{"formula": "C₁₉H₁₁NO₂", "sg": "Pc, no. 7", "xc": "r2SCAN + spin-orbit coupling", "spin splitting of the valence band [meV]": 0.00, "conduction-band spin splitting [meV]": 0.00}
{"formula": "YNi2Ga2", "sg": "P4/nmm", "xc": "r2SCAN meta-GGA", "average volume of yttrium atoms by Bader partitioning [Å³]": 15.2, "average volume of nickel atoms by Bader partitioning [Å³]": 16.1, "average volume of gallium atoms by Bader partitioning [Å³]": 16.3}
{"formula": "Zn₃CuPd₂Zr₃", "sg": "P6̄2m, no. 189", "xc": "r2SCAN meta-GGA", "electron occupation of the 3d subshell per zinc atom": 9.9, "EF-referenced center of mass of the occupied Zn 3d partial DOS [eV]": -7.22}
{"formula": "RhAlO₂", "sg": "R3̄m, no. 166", "xc": "HSE06 hybrid DFT", "computed VBM–CBM gap [eV]": 0.0}